crystal; space group; functional; density ρ [g/cm³]; mean nearest-neighbour distance [Å]; lattice parameter along the a axis [Å]; unit-cell edge length b [Å]; lattice constant c [Å]; average nearest-neighbor distance at the 8-coordinate Re site [Å]
Re3 W1; No. 51; PBEsol; 20.59; 2.627; 3.099; 4.387; 8.811; 2.697